Computed values

Ba3Ti2O7 in No. 42; r2SCAN meta-GGA; static dielectric constant: 36